Task: estimate the PBE result for a neutral H vacancy defect in a sheet of ZnH₂O₂ (35-atom supercell) (remark: doubtful).
Answer: EA 3.70 eV

Task: estimate the r²SCAN result for Pt substituting for Au in AuBr (P42/ncm) (25% Pt).
Answer: calculated largest energy gap near the Fermi level 0.403 eV and calculated occupied-unoccupied gap 0.000 eV

Q: What does PBEsol give for Sc replacing Hf in rocksalt hafnium(IV) carbide (1 out of 16)?
A: The cell length a is 4.618 angstrom, the average bond length at the dopant site (6 nearest neighbors) is 2.324 angstrom and the relative change in volume per atom is -0.049 %.

Experimentally, SnS (Pnma) has a formation enthalpy of -100 kJ/mol (298 K).
Task: estimate the LAK result for orthorhombic stannous sulfide (Pnma) (remark: doubtful: it includes the strain energy of another functional's geometry).
Answer: heat of formation -0.50 eV atom⁻¹